Calculations on LaBiS₃ [P2₁/m] with HSE06+D3 yield a theoretical lowest direct bandgap of 1.88 eV, a theoretical density of 6.25 g/cm^3 and a ΔE vs. competing phases of 36 meV atom⁻¹.